First-principles data

- Si2Te (Cmcm), sheet, 2 layers: r2SCAN+rVV10 cleavage energy 0.3 J/m²
- As2Se3 (P-3m1), 2D form, 3 layers: r2SCAN+D3(BJ) cleavage energy 0.3 J/m²
- Ta3CSe3 (R-3), 2D form, 1 layer: rVV10 cleavage energy 0.5 J/m²
- Sn2ZrS2Se4 (C2/m), 2D form, 1 layer: SevenNet-l3i5+D3(BJ) (machine-learned potential) cleavage energy 0.4 J/m²
- Hf3TiS5Se3 (Cm), sheet, 1 layer: PET-MAD-S 1.6+D3(BJ) (machine-learned potential) (remark: doubtful) cleavage energy 0.4 J/m²
- Bi2Se2Te (R3m), sheet, 2 layers: r2SCAN+D3(BJ) cleavage energy 0.3 J/m²
- ordered W0.4Mo0.6S0.4Se1.6 (Cm), 2D form, 2 layers: r2SCAN+D3(BJ)-ATM cleavage energy 0.3 J/m²
- YI3 (R-3), 2D form, 2 layers: rev-vdW-DF2 cleavage energy 0.2 J/m²
- InS (R-3m), 2D form, 4 layers: HSE06+D3 cleavage energy 0.2 J/m²
- Zr3SSe5 (P31m), 2D form, 1 layer: HSE06+D3 cleavage energy 0.2 J/m²
- SbAsTe3 (Pnma), 2D form, 3 layers: PET-OMAD-S+D3(BJ) (machine-learned potential) cleavage energy 0.8 J/m²
- ZrNa2Cl6 (R-3), 2D form, 4 layers: r2SCAN+D3(BJ)-ATM cleavage energy 0.2 J/m²
- ReMoTaSe6 (Cm), 2D form, 3 layers: optB88-vdW cleavage energy 0.4 J/m²
- Ni3GeTe2 (P6_3/mmc), 2D form, 1 layer: r2SCAN+D3(BJ) cleavage energy 0.6 J/m²
- SbSeCl (P63mc), sheet, 1 layer: rVV10 cleavage energy 0.3 J/m²
- ordered Zr0.25Ti0.75Se2 (R-3m), 2D form, 2 layers: rVV10 cleavage energy 0.4 J/m²
- Ga2Te5 (Cmc2_1), 2D form, 1 layer: HSE06+D3 cleavage energy 0.2 J/m²
- YSiTe3 (P-31m), 2D form, 2 layers: r2SCAN+D3(BJ) cleavage energy 0.3 J/m²
- VPtS4 (C2/m), sheet, 1 layer: r2SCAN+D3(BJ) cleavage energy 0.5 J/m²
- HfSn4SSe9 (Cm), sheet, 1 layer: rVV10 cleavage energy 0.4 J/m²
- ScSb3Se4Te2 (Pm), 2D form, 1 layer: HSE06+D3 cleavage energy 0.3 J/m²
- Li2H6PtO6 (P-3), sheet, 2 layers: r2SCAN+D3(BJ) (remark: doubtful: the cell isn't fully relaxed) cleavage energy 0.9 J/m²
- HfZrTi2S8 (C2/m), sheet, 2 layers: rVV10 cleavage energy 0.4 J/m²
- Pt2Se3Te (P2/m), sheet, 2 layers: r2SCAN+rVV10 cleavage energy 0.5 J/m²